We ran PBEsol on O substituting for N in TaMoN (P4/nmm) (1 in 8) and found that its N(E) within ~0.4 eV of EF is 0.286 states/eV per atom.
We ran r2SCAN on cubic CuTa3 (111) (Pm-3m, no. 221) (4.6 Å thick film) and found that its electron work function is 4.58 eV.
When the Ga_Si defect (next to 2 Ge and 2 Si) in monoclinic Ge7Si5 (C2, no. 5) (x_Ga = 10%) is calculated with r2SCAN, the a is 12.47 angstrom, the cell parameter along the b axis is 5.575 angstrom, the c is 7.897 angstrom, the average distance from the dopant site to its 4 nearest neighbors is 2.413 angstrom and the atomic volume change ΔΩ/Ω0 is 0.642 %.
We ran Stillinger-Weber (force field) on triclinic Hg3ZnCd8S2Se10 (P1, no. 1) and found that its compression modulus is 56 GPa.
Measurements on PbS (Fm-3m) find an electron affinity of 4.6 eV (300 K). When the (001) surface of galena (lead sulfide) (5.9 Å thick film) is calculated with PBE, the electron affinity is 2.82 eV.
We ran LDA on rhombohedral AlLiPI (11-20) (R3m, no. 160) (6.3 Å thick film) (remark: doubtful: the cells may differ in a second way, such as a distortion that only some of them made, so their differences needn't come from the stated change) and found that its avg. NN distance rNN is 2.343 angstrom, its film thickness measured between the outermost atomic centers is 4.749 angstrom and its shortest interatomic distance is 2.132 angstrom.
When tetragonal Na2SeO (110) (P4/mmm, no. 123) (6.2 Å thick film) is calculated with PBE, the N(E) within ~0.2 eV of EF is 0.973 states/eV per atom.
We ran PBEsol on hexagonal MoHfN2 (11-20) (P-6m2, no. 187) (7.4 Å thick film) and found that its electron work function is 3.98 eV.
When a sheet of PdPtTe4O10 (P-1) (1 layer) is calculated with rVV10, the electron affinity is 4.15 eV.
We ran r2SCAN on the Mn_Na defect in tetragonal sodium molybdate (I41/amd, no. 141) (1/8 substitution) and found that its total spin moment per cell is 4.001 Bohr magnetons and its maximum site-projected spin moment is 4.416 Bohr magnetons.
When tetragonal ordered MgSn0.5Si0.5N2 (100) (I-4, no. 82) (9.4 Å thick film) is calculated with PBEsol, the electron affinity is 5.08 eV.
We ran PBE on the (110) surface of Nb2WCrN2 (P4mm) (8.7 Å film) (remark: doubtful) and found that its electron work function is 3.82 eV.